Simulation summary

When Cd<sub>2</sub>Pb<sub>3</sub>Se<sub>5</sub> [R-3m] (-1% uniaxial strain along [11-20]) is calculated with r2SCAN, the average volume per atom is 26.6 Å^3/atom.

When Li4Ba2SrCaP4 [C2/m] (+1.5% uniaxial strain along [100], other dimensions held) is calculated with r2SCAN, the calculated band gap E<sub>g</sub> is 1.29 eV.

We ran PBEsol on Al<sub>5</sub>Cu<sub>3</sub>NiRh [P4mm] and found that its bulk modulus K is 153 GPa.

When AgPt [R-3m] (-0.5% biaxial strain in the (0001) plane) is calculated with EAM (force field), the average volume per atom is 15.6 Å^3/atom.